Computed values

| Crystal | Case | Theory | min. O-Ru interatomic distance, d_min [Å] | Oxygen solute charge by Bader partitioning [e] | Voronoi volume of the O solute [Å3] |
|---|---|---|---|---|---|
| interstitial O at the asymmetric 64° grain boundary (8 -9 1 12)/(3 2 -5 -18) in hcp Ru | site ranked 47 of 159 from the most stable by a learned potential, 0.8 solute atoms per nm² | r²SCAN | 1.97 | -0.99 | 10.2 |